DFT results

lead bromide chloride, nanosheet by PW91 → ionization energy 7.17 eV
aluminum chloride oxide [Pmmn], nanosheet, number of layers: 3 by HSE06@PBE → ionization energy 8.89 eV